Calculated properties

Crystal	System	Functional	Remark	Solution energy (taking up bixbyite Dy2O3 and giving off monoclinic HfO2) [eV per Dy]
unsupported (-111) nanosheet comprising 6 cationic layers of m-HfO2 (P21/c)	bare, doped with 2 Dy for Hf and 1 O vacancy per 44 Å² cell, dopants in the second cation layer	one-shot HSE06 on r²SCAN+rVV10 orbitals and geometries	not checked against measurements	0.456